Compound & System & Functional & Remark & pre-reaction co-adsorption energy of both molecules, negative for binding [eV] & Energy of the separated products relative to the separated reactants [eV] & Overall reaction energy at the best site found, separated reactants to separated products [eV] & E$_{rxn}$ with the gaseous product still adsorbed, relative to the separated reactants [eV] & E$_{des}$ (both gaseous products together) [eV] \\
\hline
SiO$_{2}$(101) surface (α-cristobalite) bearing 4.9 OH/nm² as single silanols & reaction O-SiH2I* + H2O + H2O → O-SiH2(OH)* + HI + H2O (co-reactant's ligand exchange; following O-H* + SiH2I2 → O-SiH2I* + HI; the grafted Si is bonded to one O of the surface), surface supercell of 1.63 nm² & ωB97M-V//r2SCAN+rVV10 & not checked against measurements & -1.20 & -0.08 & -0.45 & -1.09 & 1.01 \\